Compound & Symmetry & Case & Theory & Remark & Shortest Zn-Te bond length at the Zn core [angstrom] & d$_{max}$(Zn–Te) at the Zn core [angstrom] \\
\hline
ZnTe & F-43m & 30° Shockley partial, Burgers vector 1/6⟨112⟩, line along ⟨110⟩, glide plane (111), core structure: glide set, unreconstructed, dipole array with cores 20 Å apart & DFT-r2SCAN & not checked against measurements & 2.56 & 2.72 \\